{"compound": "gas-phase reaction of AlH(CH3)2 with (CH3)3CNH2 giving AlH((CH3)3CNH)(CH3) and CH4", "method": "transition-state theory with Eckart tunneling on PBE0-D3(BJ)//ωB97X-D3(BJ)", "remark": "the same calculation in ωB97M-V missed its lab check on rates", "log₁₀ of the rate coefficient in cm³ molecule⁻¹ s⁻¹ at 100 °C in the high-pressure limit": -15.9, "log₁₀ of the rate coefficient in cm³ molecule⁻¹ s⁻¹ at 200 °C in the high-pressure limit": -15.8, "log₁₀ of the rate coefficient in cm³ molecule⁻¹ s⁻¹ at 300 °C in the high-pressure limit": -15.7, "log₁₀ of the rate coefficient in cm³ molecule⁻¹ s⁻¹ at 400 °C in the high-pressure limit": -15.6}
{"compound": "gas-phase protolysis Ir(EtCp)(CO)2 + HCl → IrCl(CO)2 + EtCpH", "system": "EtCpH: 1-ethylcyclopentadiene", "method": "r²SCAN-D4//ωB97X-D3(BJ)", "remark": "the same calculation in ωB97M-V missed its lab check on activation energies; a lower saddle may exist", "ΔH‡(298 K) relative to separated reactants on the singlet surface [kJ/mol]": 96.3}
{"compound": "aluminium", "space_group": "Fm-3m, no. 225", "system": "random substitution of aluminum by tin, 12.0 per 100 lattice sites", "method": "PBEsol", "DOS at E_F [states/(eV atom)]": 0.43}
{"compound": "a-In-Ga-O (cation ratio In:Ga = 3:1)", "system": "In atom (bonded to 6 O; 2.76 Å from the defect) at interstitial H (charge -1; as a hydroxyl; nearest metals Ga at 2.7 Å, Ga at 2.7 Å, In at 2.8 Å, In at 2.8 Å and Ga at 3.2 Å)", "method": "HSE06 on r²SCAN geometries", "remark": "such values missed their lab check, which had only other elements; a learned potential made the glass; metals trap two of the electrons, and in HSE06 such forms are almost never as stable as charge +1; includes a lasting rearrangement of the glass", "¹¹⁵In quadrupolar coupling constant C_Q [MHz]": -207}